[r2SCAN] Ni5Al3 (No. 65), V_Ni-V_Al divacancy, with the a axis shorter than b (remark: not checked against measurements; a lower path may exist): activation volume of migration along the b axis = 3.3 Å^3, Vineyard attempt frequency along b = 1.3 THz, modulus of the imaginary phonon frequency at the saddle-point configuration, jump along [010] = 3.4 THz
[r2SCAN] Al2Lu (No. 227), complex of one Al atom on an Lu site and one Lu vacancy (remark: not checked against measurements): migration volume ΔVm = 2.5 Å^3, effective attempt frequency ν* from the Vineyard formula = 20 THz, absolute value of the saddle-point imaginary phonon frequency = 3.4 THz
[r2SCAN] CaSi (No. 63), Ca self-interstitial (remark: not checked against measurements; a lower path may exist; uses lower magnetic states in which it wasn't relaxed): activation volume of migration along the b axis = 16.7 Å^3, Vineyard attempt frequency along b = 6.6 THz, modulus of the imaginary phonon frequency at the saddle-point configuration, jump along [010] = 1.6 THz
[r2SCAN] Ru2Al3 (No. 139), Al self-interstitial (remark: not checked against measurements; uses lower magnetic states in which it wasn't relaxed): saddle-point volume minus initial-state volume for a basal-plane jump = 0.0 Å^3, ν* (Vineyard), ⊥ c = 0.85 THz, unstable-mode frequency (magnitude) at the saddle point for a jump in the ab plane = 0.9 THz
[r2SCAN] Ni2Al3 (P-3m1), Ni vacancy (remark: not checked against measurements): pressure derivative of the migration enthalpy, ∂Hm/∂p, for hops along c = 6.8 Å^3, Vineyard attempt frequency along c = 6.4 THz, modulus of the saddle-point imaginary phonon frequency for c-axis migration = 5.1 THz
[r2SCAN] Al3V (No. 139), vanadium self-interstitial, D022 structure (remark: not checked against measurements; a lower path may exist; uses lower magnetic states in which it wasn't relaxed): saddle-point volume minus initial-state volume for a basal-plane jump = 2.7 Å^3, ν* (Vineyard), ⊥ c = 19 THz, unstable-mode frequency (magnitude) at the saddle point for a jump in the ab plane = 1.8 THz
[r2SCAN] NiSi2 (No. 225), vacant Si site (remark: not checked against measurements): migration volume ΔVm = 2.8 Å^3, effective attempt frequency ν* from the Vineyard formula = 22 THz, absolute value of the saddle-point imaginary phonon frequency = 5.2 THz
[r2SCAN] RhSi (No. 62), vacant Si site (remark: not checked against measurements): pressure derivative of the migration enthalpy, ∂Hm/∂p, for hops along c = 4.5 Å^3, Vineyard attempt frequency along c = 3.5 THz, modulus of the saddle-point imaginary phonon frequency for c-axis migration = 2.4 THz